First-principles data

NH$_{3}$-covered Al-terminated NiAl(100), 1.0 nm² cell / harmonic free energies on r2SCAN+rVV10//rev-vdW-DF2 (remark: not checked against measurements; rough, and ignores reactions) / equilibrium coverage at 200 °C and 10 Pa NH$_{3}$: 3.0 per nm² / equilibrium coverage at 300 °C and 10 Pa NH$_{3}$: 1.0 per nm² / equilibrium coverage at 400 °C and 10 Pa NH$_{3}$: 0.0 per nm²